Calculated properties

Crystal	System	Functional	Remark	Result
H at an O vacancy site in amorphous Ga Zn oxide with Ga and Zn in the atomic ratio 5:1	site-averaged	DD-PBE0 + transition-state theory with r2SCAN prefactors	a learned potential made the glass; not checked against measurements	log10 of the hop rate (s⁻¹) for the lowest-barrier H jump between metal atoms, charge state +1, 250 °C -1.6
an O vacancy holding one H in amorphous In-Sn-Zn oxide (In:Sn:Zn = 3:1:2)	mean over sites	HSE06 (relaxed in HSE06) + transition-state theory with r2SCAN prefactors	a learned potential made the glass; not checked against measurements; in r2SCAN it would probably ionise first at some sites	common logarithm of the jump frequency in s⁻¹, lowest-barrier step from H on a metal to a hydroxyl group, charge +1, 100 °C -1.5; common logarithm of the jump frequency in s⁻¹, lowest-barrier step from H on a metal to a hydroxyl group, charge +1, 250 °C 2.6
an O vacancy holding two H in amorphous Ga2O3	mean over sites	HISS + transition-state theory with r2SCAN prefactors	a learned potential made the glass; not checked against measurements	log10 k, k in s⁻¹, for the lowest-barrier conversion of two H on metals into one H on metal and one hydroxyl, charge state 0, 100 °C -5.6; log10 k, k in s⁻¹, for the lowest-barrier conversion of two H on metals into one H on metal and one hydroxyl, charge state 0, 250 °C -0.2; log10 k, k in s⁻¹, for the lowest-barrier conversion of two H on metals into one H on metal and one hydroxyl, charge state 0, 400 °C 2.8
H at an O vacancy site in amorphous In Sn oxide with In and Sn in the atomic ratio 1:1	site-averaged	HSE06 + transition-state theory with r2SCAN prefactors	a learned potential made the glass; not checked against measurements	common logarithm of the jump frequency in s⁻¹, lowest-barrier step from H on a metal to a hydroxyl group, charge +1, 100 °C 2.9; common logarithm of the jump frequency in s⁻¹, lowest-barrier step from H on a metal to a hydroxyl group, charge +1, 250 °C 5.8; common logarithm of the jump frequency in s⁻¹, lowest-barrier step from H on a metal to a hydroxyl group, charge +1, 400 °C 7.5